Computed values

compound, system, method, smallest-magnitude principal value of the ¹⁴N hyperfine tensor [MHz], principal component of A(¹⁴N) with the second-largest magnitude [MHz], largest-magnitude principal value of the ¹⁴N hyperfine tensor [MHz], core-polarization correction to the ¹⁴N Fermi-contact hyperfine coupling [MHz]
α-GaN, "interstitial gallium, charge +2, spin 1/2, about C3v symmetry, nucleus: N with 4 Ga at 1.94 to 1.95 Å, 4.91 Å from the atom with the most spin, mean of 3 alike", HSE06, 3.50, 3.50, 4.73, -0.33
beta-Si3N4, "oxygen on the nitrogen site complexed with magnesium on the silicon site, charge +1, spin 1, on the N site with 3 Si at a mean 1.74 Å, about C1 symmetry, nucleus: N with 2 Si at 1.73 to 1.74 Å and 1 Mg at 2.01 Å, 3.09 Å from the atom with the most spin", HSE06, -6.23, -6.39, 44.0, -16.6